{"compound": "Th₃AsN₃", "space_group": "R3̄", "method": "r2SCAN+rVV10", "net magnetization [μB per atom]": 0.0}